First-principles data

DFT (PBE) gives InGa5P3As3 (P3m1, no. 156) (external pressure of 3 GPa) a calculated smallest direct gap of 0.726 eV. r2SCAN+D3(BJ) gives ordered ZrS0.25Se1.75 (Pm, no. 6) (constrained to the Sn4SSe7 lattice) a mean distance to the nearest neighbour of 2.665 Å and a mean distance from the Zr site to its 6 nearest neighbours of 2.682 Å. PET-OMat-S (machine-learned potential) gives LaNiAg (P-62m, no. 189) a lowest optical phonon at the zone centre (negative if imaginary) of 72.02 cm⁻¹. DFT (PBEsol) gives ordered Cd0.6Hg0.4Se (I-4m2, no. 119) (-3.6% equibiaxial strain in (110)) an energy relative to the unstrained cell of 10.36 meV/atom and a mean in-plane stress, positive in tension of -1.600 GPa. PBE+D3(BJ) gives ordered MoS1.5Se0.5 (Pmm2, no. 25) (+1.2% equibiaxial strain in (010)) a mean electron effective mass of 0.63 m_e. DFT (r2SCAN) gives NdGa3 (Pm-3m) a net magnetic moment of 0.0 μB/atom. DFT (PBE) gives ordered Sn0.25Si0.75O2 (C2/m, no. 12) a hole mass (harmonic mean over directions) of 1.374 m_e. HSE06@PBE gives In2Ga6Te3Se5 (P3m1, no. 156) (under +1.2% shear between [1-100] and [0001]) a calculated smallest direct gap of 1.059 eV. DFT (PBE) predicts that ordered W0.75Mo0.25O3 (Pmm2, no. 25) (+0.75% equibiaxial strain in (001)) (remark: doubtful) has a mean electron effective mass of 0.24 m_e. PET-OMat-S (machine-learned potential) predicts that TiSiC2 (P3m1, no. 156) (+2% equibiaxial strain in (0001)) has a volume of 12 Å³/atom. DFT (PBEsol) gives PbMnSe2 (I4_1/amd, no. 141) (constrained to the CaMnSe2 lattice) a largest spin moment on one atom of 4.275 μB. r2SCAN+D3(BJ) predicts that In2O (Pn-3m, no. 224) (external pressure of 2 GPa) has a density of states within about 0.2 eV of the Fermi level of 0.390 states/eV per atom. DFT (PBE) gives Y2Fe2Co15 (R-3m) a lattice constant a of 8.319 Å and a lattice constant c of 12.08 Å. RPBE gives InGa3B4O12 (R32, no. 155) a mean electron effective mass of 0.47 m_e. DFT (PBEsol) gives CsBrF6 (R-3, no. 148) (-1.5% strain applied along the [0001] axis) a calculated smallest direct gap of 4.090 eV. DFT (PBEsol) predicts that TlAlF4 (I4/mcm, no. 140) (-0.75% equibiaxial strain in (110)) has a mean electron effective mass of 0.52 m_e.